With r²SCAN+rVV10, we obtain for gamma′-TiCo3 (remark: doubtful) a density of states within about 0.2 eV of the Fermi level of 0.834 states/eV per atom, a mean Fermi velocity of 2.805 10⁵ m/s, a spin polarisation near the Fermi level of -92.25 % and a largest spin moment on one atom of 1.269 μB.